According to r2SCAN+rVV10, a V atom (in ClH2NOV; bonded to O, N and Cl, and to O of the surface) of the adsorbed product of the step O-VOCl2* + NH3 → O-VOCl(NH2)* + HCl (earlier: VOCl3 binds at O-H and loses Cl as HCl) on OH-terminated α-cristobalite SiO2(101) bearing 4.9 single Si–OH groups per square nanometer (areal coverage of 0.61 per square nanometer) (remark: the product may have lower forms) has a d_V-O of 1.60 Å, a d_V-N of 1.80 Å, a d_V-Cl of 2.16 Å, a V–O(surf) bond length of 1.75 Å and a height above the topmost non-hydrogen atom of the adsorbate-free surface of 1.4 Å.